Calculated properties

Within B3LYP-D4/C-PCM with 12 explicit outer waters, [Mn(C2H3O2)(OH)(H2O)4] in water (octahedral, sextet, ligand bound by 1 carboxyl O; ligand, in any protonation state: acetate) is found to have an average Mn–O bond distance for coordinated carboxy groups of 2.206 Å, an average Mn–OH bond length of 2.118 Å, a mean Mn–O(water) bond distance of 2.256 Å, a total number of HBs donated to the outer solvating waters of 7 and a count of accepted hydrogen bonds from outer-sphere water of 7.